Calculated properties

Q: What does r2SCAN+rVV10 give for the band of the Si-O stretch of OH bonded to Hf and Si (one mode per cell) at the reacting site before the step (O)2HfCl2* + H2O → (O)2HfCl(OH)* + HCl (earlier: HfCl4 binds at O-H and loses Cl as HCl, then the grafted group loses Cl as HCl to another O-H) on a-SiO2 (4.1 OH/nm²) (1.5 nm² per periodic cell) (remark: one small patch, and a learned potential made the glass)?
A: The mean length of the stretching bonds is 1.682 Å and the Cartesian force constant between the bond's two atoms (along the bond) is 17.6 eV/Å².